Calculations on a shorted ZrO2 FeCAP (Pca21 phase, (001) orientation) with RuAl(110) on both sides (8 cation planes thick, CsCl-type RuAl strained to fit the film, abrupt single-domain model, polarization counted from cubic fluorite, polarized from bottom to top, with one O moved from the film's outermost layer into the electrode at the top interface, one per 80 Å², neutral cell) with spin-polarized r²SCAN+rVV10 on geometries relaxed without spin (remark: the same calculation in r2SCAN+rVV10 missed its lab check; includes a change in the film far from the defect; includes a slide or shear of the stack) yield an energy to move that O into the electrode of 1.93 eV.
Calculations on a shorted capacitor of polar (Pca21) Hf0.5Zr0.5O2 (001) between Zr-ended ZrB2(0001) electrodes (8 cation planes thick, ordered alloy, AlB2-type ZrB2 strained to fit the film, abrupt single-domain model, polarization counted from cubic fluorite, polarized from bottom to top, with one O moved from the film's outermost layer into the electrode at the bottom interface, one per 79 Å², neutral cell) with PBEsol on r²SCAN+rVV10 geometries (remark: the same calculation in r2SCAN+rVV10 missed its lab check; the film became distorted at an interface) yield an energy to move that O into the electrode of 7.62 eV.